Calculated properties

With r²SCAN, we obtain for an O vacancy with added NH near the interface of amorphous SiO2 on amorphous InGaZnO4 (model 2) (1.2 Å into the amorphous InGaZnO4 from interface 1) (remark: one site in one model; shallow levels aren't counted) an equilibrium charge state over the entire bandgap of amorphous InGaZnO4 of 0.00 e.